* methylated amorphous SiO₂ with 2.8 Si-CH₃/nm² and 1.4 OH/nm² (model of SiOCH), (3-aminopropyl)triethoxysilane adsorbed, 1.45 nm² cell, gas at 10 Pa: transition-state theory on ωB97M-V//r²SCAN+rVV10 (remark: not checked against measurements; one patch of a glass that a learned potential made; the slab may have a lower form) log10 of the equilibrium fractional coverage by the intact molecule, ignoring reactions (250 °C) -3.6
* bare W(110) slab, (cyclopentadienyl)tris(dimethylamido)hafnium adsorbed on a full inhibitor layer of (dimethylamino)trimethylsilane (bound by SiMe3(NMe2) → SiC5H14N* + ½ H2; 2.0 per nm²), less one molecule per cell,, 1.48 nm² cell, gas at 10 Pa: transition-state theory on r²SCAN+rVV10 (remark: not checked against measurements; with estimated vibrations) log10 of the equilibrium fractional coverage by the intact molecule, ignoring reactions (250 °C) 0.0
* amorphous HfO₂ film surface with an areal OH density of 6.7/nm², H2O adsorbed on a full inhibitor layer of chlorotrimethylsilane (bound by SiMe3Cl + H* → SiC3H9* + HCl; 2.5 per nm²), 1.19 nm² cell, gas at 10 Pa: transition-state theory on rev-vdW-DF2//r²SCAN+rVV10 (remark: r2SCAN+rVV10 missed its lab check on layers' densities and losses; one patch of a glass that a learned potential made) log10 of the equilibrium fractional coverage by the intact molecule, ignoring reactions (250 °C) -4.6
* amorphous Si₃N₄ with 4.3×10¹⁴ cm⁻² NH₂ and 4.3×10¹⁴ cm⁻² NH, tricarbonyl(1,3-cyclohexadiene)ruthenium adsorbed on a full inhibitor layer of acetylacetone (enol) (bound by Hacac + NH2* → C5H7O2* + NH3; 3.4 per nm²), 1.16 nm² cell, gas at 10 Pa: transition-state theory on r²SCAN+rVV10 (remark: not checked against measurements; one patch of a glass that a learned potential made; the slab has a lower form; with estimated vibrations) log10 of the equilibrium fractional coverage by the intact molecule, ignoring reactions (250 °C) -9.0
* bare Ru(0001) slab, NH3 adsorbed on a full inhibitor layer of aniline (bound by aniline → C6H6N* + ½ H2; 1.9 per nm²), 1.57 nm² cell, gas at 10 Pa: transition-state theory on optB88-vdW//r²SCAN+rVV10 (remark: r2SCAN+rVV10 missed its lab check on layers' densities and losses) log10 of the equilibrium fractional coverage by the intact molecule, ignoring reactions (250 °C) -5.2
* bare Cu(111) slab, (cyclopentadienyl)tris(dimethylamido)hafnium adsorbed on a full inhibitor layer of methanethiol (bound by MeSH → CH3S* + ½ H2; 6.1 per nm²), 1.48 nm² cell, gas at 10 Pa: transition-state theory on r²SCAN+rVV10 (remark: not checked against measurements; with estimated vibrations) log10 of the equilibrium fractional coverage by the intact molecule, ignoring reactions (250 °C) -8.9
* bare TiN(100), diethyl sulfide adsorbed, 1.16 nm² cell, gas at 10 Pa: transition-state theory on r²SCAN+rVV10 (remark: not checked against measurements) log10 of the equilibrium fractional coverage by the intact molecule, ignoring reactions (250 °C) -3.0
* amorphous Al₂O₃ film surface with an areal OH density of 7.2/nm², trimethylaluminium adsorbed on a full inhibitor layer of (dimethylamino)trimethylsilane (bound by SiMe3(NMe2) + H* → SiC3H9* + C2H7N; 2.7 per nm²), 1.11 nm² cell, gas at 10 Pa: transition-state theory on HSE06-D3(BJ)//r²SCAN+rVV10 (remark: not checked against measurements; one patch of a glass that a learned potential made; the slab has a lower form; with estimated vibrations) log10 of the equilibrium fractional coverage by the intact molecule, ignoring reactions (250 °C) -7.2